Calculated properties

C54 TiSi2, substitutional Sb impurity at the Ti site, substitution level 1/12; HSE; substitution energy 5.76 eV
Ti5Si(100) surface (space group Cmmm, No. 65), film thickness 3.9 Å; r2SCAN+rVV10; work function 3.82 eV
Ag4CuIn(110) surface (space group P4/mmm, No. 123), film thickness 6.3 Å; r²SCAN; surface energy 0.94 J/m2
BiGaO3 (space group R-3, No. 148), substitutional N impurity at the O site, substitution level 1/24; r²SCAN; substitution energy 4.69 eV
ZrIn2Ga (space group P4/mmm, No. 123), neutral Ga monovacancy, 32-atom host supercell; HSE; density of states within about 0.4 eV of the Fermi level 0.369 states/eV per atom
TaW5(100) surface (space group C2/m, No. 12), film thickness 14.3 Å; r²SCAN; surface energy 4.34 J/m2
Cu2CdGeS2Se2 (space group C2), Zn substituting for Cu, 1 in 8; GGA-PBEsol; calculated widest gap near the Fermi level 0.285 eV; calculated gap between filled and empty levels 0.000 eV
Ti2InS (space group R-3m), Zr substituting for Ti, 1 in 14; PET-OMat-S (machine-learned potential); substitution energy -0.18 eV
Cd5Hg2ZnS8 (space group P1, No. 1), neutral antisite Hg on the Cd sublattice (site 4 of 5), 32-atom cell, μ_i = μ_i(pure element); PET-MAD-S 1.6 (machine-learned potential); defect formation energy 1.22 eV
ZrGeO4 (space group C2/c, No. 15), substitutional Fe impurity at the Zr site, substitution level 1/4; r²SCAN; lattice constant a 6.821 Å; lattice constant b 10.66 Å; lattice constant c 4.819 Å; mean distance from the doped site to its 8 nearest neighbours 2.183 Å; change in volume per atom -1.283 %
Ta16V2N9 (space group C2/m, No. 12), dopants close together; PET-OMAD-S (machine-learned potential); interaction energy of the pair (negative for attraction) -0.010 eV
orthorhombic GdAlO3, substitutional Dy impurity at the Gd site, with 25% dysprosium; AM05+U+SOC (remark: doubtful); net spin moment of the cell 25.78 μB; largest spin moment on one atom 6.824 μB; largest orbital moment on one atom, in size 3.322 μB
delta′-Ti2N (space group I41/amd); GGA-PBEsol; density of states within about 0.2 eV of the Fermi level 0.414 states/eV per atom
Mn2CoNi (space group I-4m2, No. 119); HSE; density of states within about 0.2 eV of the Fermi level 0.360 states/eV per atom; spin polarisation near the Fermi level -42.73 %; largest spin moment on one atom 3.788 μB
Rb4IrO4 (space group I4/m), (100) surface, 12.2 Å film; GGA-PBEsol (remark: not the ground state); largest spin moment on one atom 1.247 μB
Hg2Zn5S6Te (space group R3m, No. 160), neutral S monovacancy (site 5 of 6), 42-atom cell, μ_i = μ_i(pure element); GGA-PBEsol; defect formation energy 3.80 eV